Calculated properties

ωB97M-V//ωB97X-D3(BJ) gives the process RuH3(g) + e⁻ → RuH2(g) + H⁺(g) + 2e⁻ (remark: not checked against measurements) a 0 K thermochemical limit for the reaction of 15.96 eV.
RPBE-D3//r2SCAN+rVV10 predicts that SiHMe3 adsorbed on Si0.5Ge0.5(100)-(2×1), with one H on each dimer atom (coverage 0.82 per nm², intact) (remark: not checked against measurements; one random arrangement of the alloy) has an adsorption energy (negative if bound) of -0.33 eV.